We ran r2SCAN on RuSi2 (C2/m) and found that its net moment is 0.0 μB per atom. When rhombohedral O$_{63}$SeW$_{16}$Zr$_8$ (R3) is calculated with r2SCAN, the net moment is 0.0 μB per atom.